First-principles data

| crystal | space group | method | formation energy [eV per atom] |
|---|---|---|---|
| SrNiAlGe2 | I4mm | HSE | -0.4 |
| GeSiO4 | P222_1 | r²SCAN | -2.4 |
| LaFBrI | R3m | RPA@r²SCAN | -2.9 |
| LaNiCuSi | P6_3mc | PET-OMat-S (machine-learned potential) | -0.5 |